First-principles data

PBEsol predicts that MoGeO2 (R-3m) (remark: without LO-TO splitting) has a top zone-centre optical mode of 599 cm⁻¹.